First-principles data

monoclinic Ba2 O10 P2 U1 (C2/m), +2.25% biaxial strain in the (100) plane, other dimensions held
functional: GGA-PBEsol
computed Eg (direct): 2.293 eV